Computed values

formula; symmetry; case; method; remark; result
InMnHfS3; Cmcm; V(In)^{0} center, 36-atom supercell, referenced to the pure elements; r²SCAN+rVV10; "not the ground state; doubtful: it includes the strain energy of another functional's geometry"; energy of formation -0.16 eV
corundum-type In2S3; -; Ir(In) center, substitution level 1/12; r2SCAN; -; "lattice parameter a 6.555 Å; unit cell dimension c 17.54 Å; average nearest-neighbor distance at the 6-coordinate dopant site 2.407 Å; ΔV/V (per-atom volumes) -2.466 %"
BiPbO2F; P21/m; V(F)^{0} center, 30-atom supercell, referenced to the pure elements; PBEsol; -; energy of formation 4.50 eV
Sn3Ni2RhLa3; P-62m; (10-10) facet, film thickness 19.2 Å; HSE06; -; mean density of states in a window of roughly ±0.2 eV centred on EF 0.305 states/eV per atom